## InS, sheet, -0.8% uniaxial strain in its plane, at right angles to a shortest lattice vector
PET-OMAD-S+D3(BJ) (machine-learned potential) results
energy difference ΔE with respect to the unstrained lattice: 0.351 meV/atom
2D uniaxial stress σ (positive in tension): -0.440 N/m

## ZrTiO4 (space group I-4m2), +2.4% uniaxial strain along [110]
rigid-ion Morse (force field) results
energy difference ΔE with respect to the unstrained lattice: 4.419 meV/atom
uniaxial tensile stress (negative in compression): 4.619 GPa

## C36 TiCo$_2$ (space group P6$_3$/mmc, #194), -1% [0001] uniaxial strain
SevenNet-l3i5 (machine-learned potential) results
energy difference ΔE with respect to the unstrained lattice: 0.769 meV/atom
uniaxial tensile stress (negative in compression): -1.991 GPa

## As1 In8 P7 (space group Fmm2, #42), +2% isotropic strain within the (001) plane
GFN1-xTB (tight binding) results
energy difference ΔE with respect to the unstrained lattice: 4.734 meV/atom
average of the two in-plane principal stresses (tension taken as positive): 1.417 GPa

## Ba2 O9 Sr1 Ti3 (space group Pmm2, #25), +1% [010] uniaxial strain
rigid-ion Morse (force field) results
remark: doubtful
energy difference ΔE with respect to the unstrained lattice: 0.539 meV/atom
uniaxial tensile stress (negative in compression): 1.356 GPa

## I2 Lu1 Nb1 P2 (space group Pm, #6), +4.5% isotropic strain within the (100) plane
PBE+D3(BJ) results
energy difference ΔE with respect to the unstrained lattice: 29.32 meV/atom
average of the two in-plane principal stresses (tension taken as positive): 3.776 GPa

## CrSi2 (space group P6422), -2.25% biaxial strain in the (0001) plane
SevenNet-0 (machine-learned potential) results
energy difference ΔE with respect to the unstrained lattice: 11.66 meV/atom
average of the two in-plane principal stresses (tension taken as positive): -7.523 GPa

## NiPdGeSi (space group Pm), -1% biaxial strain in the (100) plane
MACE-MPA-0 (machine-learned potential) results
energy difference ΔE with respect to the unstrained lattice: 1.670 meV/atom
average of the two in-plane principal stresses (tension taken as positive): -1.901 GPa

## 4H-Ge (space group P6$_3$/mmc, #194), +1% isotropic strain within the (0001) plane
Tersoff (force field) results
energy difference ΔE with respect to the unstrained lattice: 2.553 meV/atom
average of the two in-plane principal stresses (tension taken as positive): 1.776 GPa

## Mg1 O2 Zn1 (space group R$\bar{3}$m, #166), +0.75% isotropic strain within the (0001) plane
rigid-ion Morse (force field) results
energy difference ΔE with respect to the unstrained lattice: 1.173 meV/atom
average of the two in-plane principal stresses (tension taken as positive): 2.675 GPa

## Mo1 N2 Nb1 (space group P$\bar{3}$m1, #164), uniaxial strain ∥ [0001]: +3%, transverse dimensions constant
MACE-MPA-0 (machine-learned potential) results
energy difference ΔE with respect to the unstrained lattice: 23.98 meV/atom
uniaxial tensile stress (negative in compression): 23.62 GPa

## AuCuSn2 (space group P-3m1), -1.5% uniaxial strain along [1-100]
PET-OMAD-S (machine-learned potential) results
energy difference ΔE with respect to the unstrained lattice: 0.898 meV/atom
uniaxial tensile stress (negative in compression): -0.927 GPa

## Ge1 Mg2 O4 (space group Fd$\bar{3}$m, #227), -1% isotropic strain within the (110) plane
rigid-ion Morse (force field) results
energy difference ΔE with respect to the unstrained lattice: 2.117 meV/atom
average of the two in-plane principal stresses (tension taken as positive): -3.303 GPa

## Ge1 N4 Si2 (space group P2$_1$/m, #11), -2% [010] uniaxial strain
GGA-PBEsol results
energy difference ΔE with respect to the unstrained lattice: 6.416 meV/atom
uniaxial tensile stress (negative in compression): -9.381 GPa

## Cd4 S3 Te1 (space group P$\bar{4}$3m, #215), uniaxial strain ∥ [111]: +2.4%, transverse dimensions constant
PET-MAD-S 1.6+D3(BJ) (machine-learned potential) results
energy difference ΔE with respect to the unstrained lattice: 4.146 meV/atom
uniaxial tensile stress (negative in compression): 2.001 GPa

## MnP-type NiSi (space group Pnma, #62), [100], [010] shear strain component = +3.38%
GFN1-xTB (tight binding) results
remark: doubtful: it relaxed to a cell whose proportions differ from the given one's by over 8%
energy difference ΔE with respect to the unstrained lattice: 1.746 meV/atom
shear stress: 1.247 GPa